{"formula": "a 3-atom Co cluster on Si(100)-(2×1), with one OH and one H on each dimer, and every OH on the same side of the row", "case": "lowest form found, including any reaction with the surface", "xc": "r2SCAN+rVV10", "remark": "this method missed its lab check; may include a change of the surface itself; an atom lies within the surface; the lowest form lies wholly beneath the top layer; it reacts with the surface, and a lower structure may well be missing", "binding energy per atom against free atoms (positive if bound) [eV]": 3.70}
{"formula": "5-atom cluster of niobium on an α-cristobalite SiO₂(101) slab terminated with 4.9 single silanols nm⁻²", "case": "lowest form found, unreacted with the surface", "xc": "rev-vdW-DF2", "remark": "the same calculation in r2SCAN+rVV10 missed its lab check; may include a change of the surface itself; rests on an intact structure that is metastable against reacting with the surface; the program warned about an electronic state", "binding energy per atom against free atoms (positive if bound) [eV]": 4.61}